Simulation summary

## the reaction HCOOH* → COOH* + H* on Ru(0001) precovered with 1.3 cod per nm², 1.59 nm² cell, cod: 1,5-cyclooctadiene
r²SCAN+rVV10//rev-vdW-DF2 results
remark: the same calculation in rev-vdW-DF2 missed its lab check on clean surfaces' barriers; the clean surface's cell may differ in width
change in transition-state energy from the clean surface, with both energies relative to the gas: 0.18 eV

## the reaction Mo(CH2CHCH2)Cp(CO)2* → Mo(CH2CHCH)Cp(CO)2* + H* on Mo(110) precovered with 9.1 NH per nm², 1.75 nm² cell
optB88-vdW//rev-vdW-DF2 results
remark: the same calculation in rev-vdW-DF2 missed its lab check on clean surfaces' barriers; the layer has a lower arrangement that the search missed; the layer rearranges into a higher form than its reference, and a lower one may exist; it binds differently on the clean surface
change in transition-state energy from the clean surface, with both energies relative to the gas: 2.52 eV

## dissociation of adsorbed WOCl4 into WOCl3* and Cl* on Si-terminated WSi2(112) (tetragonal phase) bearing 4.8 CH3 per nm², 1.24 nm² cell
rev-vdW-DF2 results
remark: this method missed its lab check on clean surfaces' barriers; the surface itself rearranges; the layer rearranges into a higher form than its reference, and a lower one may exist; the clean surface was searched harder than the layer; DFT didn't follow the whole path; it binds differently on the clean surface; the clean surface's value is doubtful
change in transition-state energy from the clean surface, with both energies relative to the gas: 2.71 eV

## the reaction Rh(C2H4)2(acac)* → Rh(C2H4)2* + acac* on Rh(111) precovered with 6.4 CH3 per nm², 1.57 nm² cell, acac: acetylacetonate
RPBE//rev-vdW-DF2 results
remark: the barrier may be too high, as the path starts above the reactants' lowest state; the saddle is mainly another motion than the bond's breaking; it binds differently on the clean surface
change in transition-state energy from the clean surface, with both energies relative to the gas: 3.44 eV

## SiH2I2* dissociation into SiH2I* and I* on Si-terminated Mo3Si(110) with 8.9 preadsorbed Cl atoms per nm², 1.35 nm² cell
RPBE//rev-vdW-DF2 results
remark: the layer rearranges into a higher form than its reference, and a lower one may exist; it binds differently on the clean surface
change in transition-state energy from the clean surface, with both energies relative to the gas: 5.29 eV

## reaction Ir(EtCp)(cod)* + O* → Ir(cyclo[CCH2CH2CHCHCH2CH2CH])(EtCp)* + OH* on Ir(211) precovered with 7.7 O per nm², 1.82 nm² cell, cod: 1,5-cyclooctadiene
optB88-vdW//rev-vdW-DF2 results
remark: the same calculation in rev-vdW-DF2 missed its lab check on clean surfaces' barriers; the clean surface was searched harder than the layer; it binds differently on the clean surface; the clean surface's cell may differ in width
change in transition-state energy from the clean surface, with both energies relative to the gas: 3.27 eV

## the reaction AlCl3* → AlCl2* + Cl* on Al/Sc-terminated Al3Sc(111) precovered with 4.3 N(CH3)2 per nm², 1.16 nm² cell
rev-vdW-DF2 results
remark: this method missed its lab check on clean surfaces' barriers; the saddle has no imaginary mode on a rigid slab; the surface itself rearranges; it binds differently on the clean surface
change in transition-state energy from the clean surface, with both energies relative to the gas: 0.75 eV

## Co(CO)4* ⟶ Co(CO)3* + CO* on Co/Si-terminated CoSi(100) with an Cl areal density of 6.8 atoms per nm², 1.17 nm² cell
RPBE//rev-vdW-DF2 results
remark: the surface itself rearranges; the layer rearranges into a higher form than its reference, and a lower one may exist; the clean surface's value is doubtful
change in transition-state energy from the clean surface, with both energies relative to the gas: 2.28 eV

## reaction Ti(N(CH3)2)3(Cp)* → Ti(cyclo[CCHCHCHCH])(N(CH3)2)3* + H* on Si-terminated C54-TiSi2(111) precovered with 13.2 H per nm², 1.82 nm² cell
optB88-vdW//rev-vdW-DF2 results
remark: the same calculation in rev-vdW-DF2 missed its lab check on clean surfaces' barriers; the layer has a lower arrangement that the search missed; the surface itself rearranges; counts from the reactant's rearranged layer; the top may be too high, as its layer is in a higher form than the reactant's; the search may have missed a lower arrangement of the layer; may include a further rebuilding of the surface; the clean surface was searched harder than the layer; it binds differently on the clean surface
change in transition-state energy from the clean surface, with both energies relative to the gas: 0.59 eV

## reaction Ni(iPr-amd)2* → Ni(CH3CH(CH3)NC(CH2)NCH(CH3)CH3)(iPr-amd)* + H* on Ni/Si-terminated NiSi(111) precovered with 3.9 Cl per nm², 1.54 nm² cell, iPr-amd: N,N'-diisopropylacetamidinate
optB88-vdW//rev-vdW-DF2 results
remark: the same calculation in rev-vdW-DF2 missed its lab check on clean surfaces' barriers; the saddle has no imaginary mode on a rigid slab; the surface itself rearranges; the layer rearranges into a higher form than its reference, and a lower one may exist; the search may have missed a lower arrangement of the layer; the clean surface was searched harder than the layer; it binds differently on the clean surface
change in transition-state energy from the clean surface, with both energies relative to the gas: 1.46 eV